Simulation summary

| Formula | Space group | Functional | Remark | Enthalpy of mixing ΔH<sub>mix</sub> from the Pnma end members YInS<sub>3</sub> and LaInS<sub>3</sub> [meV per atom] |
|---|---|---|---|---|
| LaYIn<sub>2</sub>S<sub>6</sub> | Pmn2<sub>1</sub>, No. 31 | DFT-PBEsol | doubtful: the cell and its end members may not have kept one structure | 1.449 |